Crystal & Symmetry & Theory & Magnetic moment [μB per atom] \\
\hline
CuLi$_{2}$ & #191 & r2SCAN meta-GGA & 0.0 \\
Al$_{9}$O$_{14}$NF$_{2}$ & #1 & r2SCAN+rVV10 & 0.0 \\
delafossite LaCuO2 & R-3m & r2SCAN+U & 0.0 \\
CsBi(CO3)2 & P21 & rev-vdW-DF2 & 0.0 \\
Pt3Ge2Sb & P21 & r2SCAN meta-GGA & 0.0 \\
HgCu$_{2}$SiSe$_{2}$S$_{2}$ & #5 & r2SCAN meta-GGA & 0.0 \\
IBr & #63 & HSE06+D3 & 0.0 \\
ThGe & Cmcm & r2SCAN meta-GGA & 0.0 \\
Ti$_{2}$GaCu$_{2}$LiO$_{8}$ & #44 & r2SCAN+U & 0.0 \\
In$_{2}$Cd$_{3}$Si$_{2}$P$_{4}$S$_{4}$ & #81 & r2SCAN meta-GGA & 0.0 \\
Zr2AsSe & P4/mmm & r2SCAN meta-GGA & 0.0 \\
Al$_{2}$MgGeAs$_{4}$ & #82 & r2SCAN+rVV10 & 0.0 \\